Calculated properties

Tm-substituted m-phase Hf₀.₅Zr₀.₅O₂ (P21/c) with a Tm cation fraction of 6.25% and a compensating O-vacancy fraction of 1.56%, fully relaxed Hf₁₅Zr₁₅Tm₂O₆₃ supercell, one special quasi-random structure by r2SCAN+rVV10 (remark: not checked against measurements) → shortest axis of the pseudocubic unit cell 5.143 Å, intermediate pseudocubic lattice parameter 5.207 Å, maximum pseudocubic lattice parameter 5.304 Å
polar orthorhombic (Pca21) Hf0.5Zr0.5O2 with Y on 12.5% of the cation sites and compensating vacancies on 3.12% of the O sites, clamped to the polar phase's (111) plane at 0% biaxial strain, in its own lowest orientation, one quasi-random Hf14Zr14Y4O62 cell by LDA (remark: not checked against measurements) → shortest axis of the pseudocubic unit cell 5.042 Å, intermediate pseudocubic lattice parameter 5.085 Å, maximum pseudocubic lattice parameter 5.188 Å
Hf₀.₇₅Zr₀.₂₅O₂ in the orthorhombic Pbcn structure with 6.25% Al on the cation sublattice and 1.56% charge-compensating vacancies on the O sublattice, fully relaxed Hf₂₃Zr₇Al₂O₆₃ supercell, one special quasi-random structure by r²SCAN (remark: not checked against measurements) → shortest axis of the pseudocubic unit cell 4.911 Å, intermediate pseudocubic lattice parameter 5.190 Å, maximum pseudocubic lattice parameter 5.683 Å
antipolar orthorhombic (Pbca) HfO2, clamped to the polar phase's (101) plane at +3% biaxial strain, in its own lowest orientation by PBEsol (remark: not checked against measurements) → shortest axis of the pseudocubic unit cell 5.085 Å, intermediate pseudocubic lattice parameter 5.132 Å, maximum pseudocubic lattice parameter 5.168 Å
antipolar o-HfO₂ (Pbca) with 6.25% La cation substitution compensated by 1.56% vacancies on the O sublattice, -1% biaxial strain relative to the polar phase's (001) plane, lowest-energy orientation for this phase, one Hf₃₀La₂O₆₃ SQS cell by PBEsol (remark: not checked against measurements) → shortest axis of the pseudocubic unit cell 4.993 Å, intermediate pseudocubic lattice parameter 5.114 Å, maximum pseudocubic lattice parameter 5.206 Å
polar o-Hf₀.₅Zr₀.₅O₂ with 6.25% of the cations replaced by Mg and 3.12% of the O sites left vacant as compensation, +2% biaxial strain relative to the polar phase's (001) plane, lowest-energy orientation for this phase, one Hf₁₅Zr₁₅Mg₂O₆₂ SQS cell by LDA (remark: not checked against measurements) → shortest axis of the pseudocubic unit cell 4.938 Å, intermediate pseudocubic lattice parameter 5.102 Å, maximum pseudocubic lattice parameter 5.270 Å
Ca-doped tetragonal (P42/nmc) Hf₀.₂₅Zr₀.₇₅O₂ with Ca on 6.25% of cation sites and compensating vacancies on 3.12% of O sites, fully relaxed Zr₂₃Hf₇Ca₂O₆₂ supercell, one special quasi-random structure by LDA (remark: not checked against measurements; the tetragonal cell is distorted, and is tetragonal only on average) → shortest axis of the pseudocubic unit cell 5.058 Å, intermediate pseudocubic lattice parameter 5.062 Å, maximum pseudocubic lattice parameter 5.097 Å
polar o-HfO₂ with 6.25% of the cations replaced by Gd and 1.56% of the O sites left vacant as compensation, 0% biaxial strain relative to the polar phase's (111) plane, lowest-energy orientation for this phase, one Hf₃₀Gd₂O₆₃ SQS cell by r2SCAN+rVV10 (remark: not checked against measurements) → shortest axis of the pseudocubic unit cell 5.038 Å, intermediate pseudocubic lattice parameter 5.082 Å, maximum pseudocubic lattice parameter 5.246 Å
N-doped antipolar Pbca Hf₀.₅Zr₀.₅O₂ (3.12% of anion sites) with charge-compensating vacancies on 1.56% of the O sites, 0% biaxial strain relative to the polar phase's (111) plane, lowest-energy orientation for this phase, one Hf₁₆Zr₁₆O₆₁N₂ SQS cell by PBEsol (remark: not checked against measurements) → shortest axis of the pseudocubic unit cell 5.031 Å, intermediate pseudocubic lattice parameter 5.072 Å, maximum pseudocubic lattice parameter 5.232 Å
monoclinic (P21/c) ZrO2 with Sc on 3.12% of the cation sites and H on 1.56% of the anion sites, stress-free, one quasi-random Zr31ScO63H cell by PBEsol (remark: not checked against measurements) → shortest axis of the pseudocubic unit cell 5.130 Å, intermediate pseudocubic lattice parameter 5.203 Å, maximum pseudocubic lattice parameter 5.296 Å
Ti-alloyed polar Pca2₁ ZrO₂ with Ti on 12.5% of cation sites, -2% biaxial strain relative to the polar phase's (111) plane, lowest-energy orientation for this phase, one Zr₂₈Ti₄O₆₄ SQS cell by PBEsol (remark: not checked against measurements) → shortest axis of the pseudocubic unit cell 4.980 Å, intermediate pseudocubic lattice parameter 4.998 Å, maximum pseudocubic lattice parameter 5.189 Å
Ce-alloyed polar Pca2₁ ZrO₂ with Ce on 12.5% of cation sites, +2% biaxial strain relative to the polar phase's (001) plane, lowest-energy orientation for this phase, one Zr₂₈Ce₄O₆₄ SQS cell by PBEsol (remark: not checked against measurements) → shortest axis of the pseudocubic unit cell 5.038 Å, intermediate pseudocubic lattice parameter 5.204 Å, maximum pseudocubic lattice parameter 5.395 Å
scandium and tungsten co-doped ZrO₂, monoclinic P21/c polymorph, 12.5% and 6.25% of cation sites respectively, fully relaxed Zr₂₆Sc₄W₂O₆₄ supercell, one special quasi-random structure by HSE06 (remark: not checked against measurements) → shortest axis of the pseudocubic unit cell 5.128 Å, intermediate pseudocubic lattice parameter 5.174 Å, maximum pseudocubic lattice parameter 5.307 Å
tetragonal (P42/nmc) Hf0.5Zr0.5O2 with Sc on 3.12% of the cation sites and F on 1.56% of the anion sites, stress-free, one quasi-random Zr16Hf15ScO63F cell by PBEsol (remark: not checked against measurements) → shortest axis of the pseudocubic unit cell 5.058 Å, intermediate pseudocubic lattice parameter 5.058 Å, maximum pseudocubic lattice parameter 5.173 Å
non-polar orthorhombic (Pbcn) Hf0.5Zr0.5O2 with N on 1.56% of the anion sites and F on 1.56% of the anion sites, fully relaxed Hf₁₆Zr₁₆O₆₂NF supercell, one special quasi-random structure by PBEsol (remark: not checked against measurements) → shortest axis of the pseudocubic unit cell 4.954 Å, intermediate pseudocubic lattice parameter 5.200 Å, maximum pseudocubic lattice parameter 5.687 Å
tetragonal HfO₂:La,V (P42/nmc, 3.12% La and 3.12% V relative to all cations), fully relaxed Hf₃₀LaVO₆₄ supercell, one special quasi-random structure by HSE06 (remark: not checked against measurements; the tetragonal cell is distorted, and is tetragonal only on average) → shortest axis of the pseudocubic unit cell 5.081 Å, intermediate pseudocubic lattice parameter 5.094 Å, maximum pseudocubic lattice parameter 5.236 Å
antipolar Pbca phase of Hf₀.₅Zr₀.₅O₂ with Ba and Ta substituted on 3.12% and 6.25% of the cation sites, respectively, fully relaxed Zr₁₅Hf₁₄Ta₂BaO₆₄ supercell, one special quasi-random structure by LDA (remark: not checked against measurements) → shortest axis of the pseudocubic unit cell 4.982 Å, intermediate pseudocubic lattice parameter 5.033 Å, maximum pseudocubic lattice parameter 5.209 Å
polar o-ZrO₂ with 6.25% of the cations replaced by La and 1.56% of the O sites left vacant as compensation, -3% biaxial strain relative to the polar phase's (001) plane, lowest-energy orientation for this phase, one Zr₃₀La₂O₆₃ SQS cell by LDA (remark: not checked against measurements) → shortest axis of the pseudocubic unit cell 4.890 Å, intermediate pseudocubic lattice parameter 5.082 Å, maximum pseudocubic lattice parameter 5.304 Å
polar orthorhombic (Pca21) Hf0.5Zr0.5O2 with Ga on 12.5% of the cation sites and compensating vacancies on 3.12% of the O sites, clamped to the polar phase's (001) plane at +2% biaxial strain, in its own lowest orientation, one quasi-random Hf14Zr14Ga4O62 cell by r2SCAN+rVV10 (remark: not checked against measurements) → shortest axis of the pseudocubic unit cell 4.965 Å, intermediate pseudocubic lattice parameter 5.115 Å, maximum pseudocubic lattice parameter 5.356 Å
antipolar Pbca phase of Hf₀.₅Zr₀.₅O₂ with La and W substituted on 12.5% and 6.25% of the cation sites, respectively, fully relaxed Hf₁₃Zr₁₃La₄W₂O₆₄ supercell, one special quasi-random structure by LDA (remark: not checked against measurements) → shortest axis of the pseudocubic unit cell 5.048 Å, intermediate pseudocubic lattice parameter 5.089 Å, maximum pseudocubic lattice parameter 5.246 Å
polar o-Hf₀.₅Zr₀.₅O₂ with 3.12% of the cations replaced by Be and 1.56% of the O sites left vacant as compensation, -2% biaxial strain relative to the polar phase's (001) plane, lowest-energy orientation for this phase, one Zr₁₆Hf₁₅BeO₆₃ SQS cell by PBEsol (remark: not checked against measurements) → shortest axis of the pseudocubic unit cell 4.932 Å, intermediate pseudocubic lattice parameter 5.132 Å, maximum pseudocubic lattice parameter 5.261 Å
Hf₀.₅Zr₀.₅O₂ in the tetragonal P42/nmc structure with Sc replacing 6.25% of the cations and Cl replacing 3.12% of the anions, fully relaxed Hf₁₅Zr₁₅Sc₂O₆₂Cl₂ supercell, one special quasi-random structure by LDA (remark: not checked against measurements; the tetragonal cell is distorted, and is tetragonal only on average) → shortest axis of the pseudocubic unit cell 5.063 Å, intermediate pseudocubic lattice parameter 5.081 Å, maximum pseudocubic lattice parameter 5.155 Å
antipolar orthorhombic (Pbca) HfO2 with Sr on 3.12% of the cation sites and compensating vacancies on 1.56% of the O sites, clamped to the polar phase's (001) plane at +2% biaxial strain, in its own lowest orientation, one quasi-random Hf31SrO63 cell by PBEsol (remark: not checked against measurements) → shortest axis of the pseudocubic unit cell 4.931 Å, intermediate pseudocubic lattice parameter 5.123 Å, maximum pseudocubic lattice parameter 5.345 Å
antipolar orthorhombic (Pbca) Hf0.5Zr0.5O2 with Y on 6.25% of the cation sites and W on 3.12% of the cation sites, stress-free, one quasi-random Zr15Hf14Y2WO64 cell by r2SCAN+rVV10 (remark: not checked against measurements) → shortest axis of the pseudocubic unit cell 5.026 Å, intermediate pseudocubic lattice parameter 5.080 Å, maximum pseudocubic lattice parameter 5.247 Å